Simulation summary

the second transition state in the aqueous oxidation of the Si-H bond of SiH(SiH3)2-H (a cluster model of silicon) by HO2⁻, 2 further explicit waters, etchant at 1 mol/L, multistep oxidation; at this point: H-O forms, Si-H breaks, O-O breaks and H transfer | ωB97M-V/SMD//B3LYP-D4 (remark: probably too high, as this functional overestimates saddles with a long O-O bond) | Si-H Wiberg bond order (bond to the leaving group): 0.50 | net atomic charge of the silicon centre from intrinsic atomic orbitals: 0.52 e | IAO atomic charge on the departing H atom: -0.18 e